DFT results

pentatitanium trisilicide (space group P63/mcm, #193), helium at an interstitial site (He_i), lowest-energy site, He coordinated by 3 Ti by DFT (r2SCAN) (remark: rough, from a coarse k-mesh) -> Ω_rel 4.1 Å³
rock-salt TiC (space group Fm-3m), Mg on Ti's site by DFT (PBEsol) (remark: not checked against measurements) -> Ω_rel 2.7 Å³, dE_f/dε for biaxial strain in the (001) plane, tension positive -69 meV/%, dE_f/dε (uniaxial stress ∥ [100], tensile ε > 0) -28 meV/%
wurtzite GaN (space group P63mc), Fe on Ga's site next to Li on Ga's site, in its lowest form at each charge by DD-r2SCAN (remark: not checked against measurements) -> relaxation volume (charge state -2, electron reservoir at the VBM) 2.8 Å³, relaxation volume ΔV_rel of the -2 charge state, Fermi energy at the conduction band edge -9.2 Å³, ∂E^f/∂ε_biax, (001) plane, tensile ε > 0, q = -2, EF = VBM -23 meV/%, rate of change of the formation energy with uniaxial-stress tensile strain along [100], q = -2, Fermi energy at the valence band edge, lowest value over orientations -11 meV/%, max ∂E_form/∂ε for [100] uniaxial stress, tension positive, maximum taken over orientations, charge state q = -2, εF = VBM -6 meV/%
4H-silicon carbide (space group P63mc, #186), complex formed by chlorine at the carbon position and boron at the silicon position (Cl_C–B_Si), lowest-energy configuration for each charge state by DFT (r2SCAN) (remark: not checked against measurements) -> relaxation volume in charge state 0 5.4 Å³, formation energy sensitivity to equibiaxial tensile strain in the (001) plane for the defect with charge 0, ∂E_form/∂ε -192 meV/%, strain sensitivity of the defect formation energy under [100] uniaxial tensile stress, signed minimum over orientations (q = 0) -111 meV/%, strain derivative of the defect formation energy for uniaxial stress along [100] (tensile strain positive), charge state 0, maximum over defect orientations -49 meV/%
monoclinic zirconia, complex formed by niobium at the zirconium position and gallium at the zirconium position (Nb_Zr–Ga_Zr), lowest-energy configuration for each charge state by DD-r2SCAN (remark: not checked against measurements) -> relaxation volume (charge state -1, electron reservoir at the VBM) -2.9 Å³, relaxation volume ΔV_rel of the -1 charge state, Fermi energy at the conduction band edge -3.2 Å³
θ-alumina (space group C2/m, #12), complex formed by hafnium at the aluminum position and hafnium at the aluminum position (Hf_Al–Hf_Al), lowest-energy configuration for each charge state by DFT (r2SCAN) (remark: not checked against measurements) -> relaxation volume (charge state +1, electron reservoir at the VBM) 22.0 Å³, relaxation volume ΔV_rel of the +1 charge state, Fermi energy at the conduction band edge 29.2 Å³
zinc oxide, complex formed by silicon at the zinc position and copper at the zinc position (Si_Zn–Cu_Zn), lowest-energy configuration for each charge state by HSEsol (remark: not checked against measurements) -> relaxation volume (charge state +2, electron reservoir at the VBM) 1.3 Å³, relaxation volume ΔV_rel of the +2 charge state, Fermi energy at the conduction band edge 6.0 Å³, ∂E^f/∂ε_biax, (001) plane, tensile ε > 0, q = +2, EF = VBM -84 meV/%, rate of change of the formation energy with uniaxial-stress tensile strain along [100], q = +2, Fermi energy at the valence band edge, lowest value over orientations -29 meV/%, max ∂E_form/∂ε for [100] uniaxial stress, tension positive, maximum taken over orientations, charge state q = +2, εF = VBM -11 meV/%
aluminum nitride, complex formed by silicon at the aluminum position and lithium at the aluminum position (Si_Al–Li_Al), lowest-energy configuration for each charge state by DFT (r2SCAN) (remark: not checked against measurements) -> relaxation volume (charge state -1, electron reservoir at the VBM) -0.6 Å³, relaxation volume ΔV_rel of the -1 charge state, Fermi energy at the conduction band edge -7.4 Å³, ∂E^f/∂ε_biax, (001) plane, tensile ε > 0, q = -1, EF = VBM -113 meV/%, rate of change of the formation energy with uniaxial-stress tensile strain along [100], q = -1, Fermi energy at the valence band edge, lowest value over orientations -53 meV/%, max ∂E_form/∂ε for [100] uniaxial stress, tension positive, maximum taken over orientations, charge state q = -1, εF = VBM -32 meV/%
β-gallium oxide (space group C2/m, #12), complex formed by magnesium at the gallium position and beryllium at the gallium position (Mg_Ga–Be_Ga), lowest-energy configuration for each charge state by DD-r2SCAN (remark: not checked against measurements) -> relaxation volume (charge state -1, electron reservoir at the VBM) -2.7 Å³, relaxation volume ΔV_rel of the -1 charge state, Fermi energy at the conduction band edge -9.9 Å³
alpha-quartz SiO2 (space group P3221), C on O's site next to P on Si's site, in its lowest form at each charge by hybrid DFT (HSE06) (remark: not checked against measurements) -> relaxation volume (charge state +1, electron reservoir at the VBM) -0.4 Å³, relaxation volume ΔV_rel of the +1 charge state, Fermi energy at the conduction band edge 16.4 Å³
tungsten mononitride (space group Pm-3m, #221), one B atom captured by the W monovacancy, boron with 3 N in its first coordination shell by DFT (r2SCAN) (remark: rough, from a coarse k-mesh) -> Ω_rel 2.3 Å³
germanium, complex formed by nitrogen at a substitutional site and arsenic at a substitutional site (N_Ge–As_Ge), lowest-energy configuration for each charge state by DFT (r2SCAN) -> relaxation volume in charge state 0 -18.4 Å³, formation energy sensitivity to equibiaxial tensile strain in the (001) plane for the defect with charge 0, ∂E_form/∂ε 107 meV/%, strain sensitivity of the defect formation energy under [110] uniaxial tensile stress, signed minimum over orientations (q = 0) -17 meV/%, strain derivative of the defect formation energy for uniaxial stress along [110] (tensile strain positive), charge state 0, maximum over defect orientations 123 meV/%
TaSi2 (space group P6222), B trapped at a vacancy of Si, B next to 7 Si and 5 Ta by DFT (r2SCAN) (remark: rough, from a coarse k-mesh) -> Ω_rel -5.5 Å³
diamond cubic Si (space group Fd-3m), C on Si's site next to Te on Si's site, in its lowest form at each charge by hybrid DFT (HSE06) -> relaxation volume in charge state 0 -7.6 Å³, formation energy sensitivity to equibiaxial tensile strain in the (001) plane for the defect with charge 0, ∂E_form/∂ε 58 meV/%, strain sensitivity of the defect formation energy under [110] uniaxial tensile stress, signed minimum over orientations (q = 0) -42 meV/%, strain derivative of the defect formation energy for uniaxial stress along [110] (tensile strain positive), charge state 0, maximum over defect orientations 97 meV/%
gallium arsenide, complex formed by zinc at the gallium position and tellurium at the arsenic position (Zn_Ga–Te_As), lowest-energy configuration for each charge state by hybrid DFT (HSE06) -> relaxation volume in charge state 0 11.4 Å³, formation energy sensitivity to equibiaxial tensile strain in the (001) plane for the defect with charge 0, ∂E_form/∂ε -59 meV/%, strain sensitivity of the defect formation energy under [110] uniaxial tensile stress, signed minimum over orientations (q = 0) -32 meV/%, strain derivative of the defect formation energy for uniaxial stress along [110] (tensile strain positive), charge state 0, maximum over defect orientations -26 meV/%
Pd2Al3 (space group P-3m1), interstitial O, having pushed one Pd off its site by DFT (r2SCAN) -> Ω_rel (supercell size: 180 sites) 3.2 Å³, d_min(defect–Al) 1.80 Å, Bader charge on the O point-defect atom -1.81 e
zinc-blende AlAs (space group F-43m), vanadium (V, which isn't a vacancy) on Al's site, in its lowest form at each charge by DD-r2SCAN (remark: not checked against measurements) -> relaxation volume (charge state -1, electron reservoir at the VBM) 6.2 Å³, relaxation volume ΔV_rel of the -1 charge state, Fermi energy at the conduction band edge 9.1 Å³, ∂E^f/∂ε_biax, (001) plane, tensile ε > 0, q = -1, EF = VBM -32 meV/%, rate of change of the formation energy with uniaxial-stress tensile strain along [110], q = -1, Fermi energy at the valence band edge, lowest value over orientations -26 meV/%, max ∂E_form/∂ε for [110] uniaxial stress, tension positive, maximum taken over orientations, charge state q = -1, εF = VBM -5 meV/%
alpha-calcium fluoride, complex formed by sodium at the calcium position and lanthanum at the calcium position (Na_Ca–La_Ca), lowest-energy configuration for each charge state by hybrid DFT (HSE06) (remark: not checked against measurements) -> relaxation volume (charge state -1, electron reservoir at the VBM) 16.4 Å³, relaxation volume ΔV_rel of the -1 charge state, Fermi energy at the conduction band edge 4.2 Å³
rutile SnO2 (space group P42/mnm), Ga on Sn's site next to Ta on Sn's site, in its lowest form at each charge by DD-r2SCAN (remark: not checked against measurements) -> relaxation volume in charge state 0 -6.2 Å³, formation energy sensitivity to equibiaxial tensile strain in the (001) plane for the defect with charge 0, ∂E_form/∂ε 75 meV/%, slope of defect formation energy vs. axial tensile strain, uniaxial stress in the [100] direction, q = 0 15 meV/%
m-hafnium oxide, complex formed by a vacant oxygen site and indium at the hafnium position (Va_O–In_Hf), lowest-energy configuration for each charge state by DD-r2SCAN (remark: not checked against measurements) -> relaxation volume (charge state +2, electron reservoir at the VBM) 2.2 Å³, relaxation volume ΔV_rel of the +2 charge state, Fermi energy at the conduction band edge 4.7 Å³
C-type yttrium oxide, complex formed by germanium at the yttrium position and fluorine at the oxygen position (Ge_Y–F_O), lowest-energy configuration for each charge state by DD-r2SCAN (remark: not checked against measurements) -> relaxation volume (charge state -1, electron reservoir at the VBM) 7.1 Å³, relaxation volume ΔV_rel of the -1 charge state, Fermi energy at the conduction band edge 2.5 Å³
wurtzite beryllium oxide (space group P63mc, #186), complex formed by a vacant beryllium site and a vacant beryllium site (Va_Be–Va_Be), lowest-energy configuration for each charge state by hybrid DFT (HSE06) (remark: the spin is unsure; not checked against measurements) -> relaxation volume (charge state -1, electron reservoir at the VBM) 5.4 Å³, relaxation volume ΔV_rel of the -1 charge state, Fermi energy at the conduction band edge -2.6 Å³, ∂E^f/∂ε_biax, (001) plane, tensile ε > 0, q = -1, EF = VBM -188 meV/%, rate of change of the formation energy with uniaxial-stress tensile strain along [100], q = -1, Fermi energy at the valence band edge, lowest value over orientations -75 meV/%, max ∂E_form/∂ε for [100] uniaxial stress, tension positive, maximum taken over orientations, charge state q = -1, εF = VBM -65 meV/%
Ru2Al3 (space group I4/mmm), N at a vacancy of Ru near Ru on Al's site, replacing one 2a Al atom by DFT (r2SCAN) -> Ω_rel (supercell size: 245 sites) 2.9 Å³, d_min(defect–Al) 1.82 Å
cubic scandium oxide, indium at an interstitial site (In_i), minimum-energy geometry along the jump path by DFT (r2SCAN) (remark: a rival form or path lies close; not checked against measurements) -> relaxation volume (charge state +1, electron reservoir at the VBM) 18.0 Å³, relaxation volume ΔV_rel of the +1 charge state, Fermi energy at the conduction band edge 19.4 Å³